First-principles data

PBEsol+DMFT run on NbS2F2 (No. 2), at 2 GPa finished: calculated energy band gap = 1.84 eV
vdW-DF3-opt2 run on ordered CsK0.5Rb0.5AgSb (No. 6) finished: calculated energy band gap = 1.22 eV
WC run on HfTi2IrAu2Al3 (Amm2) finished: calculated energy band gap = 0.00 eV
HSE run on CuHg2InTe4 (No. 8), +1.2% (010) biaxial strain finished: calculated energy band gap = 0.29 eV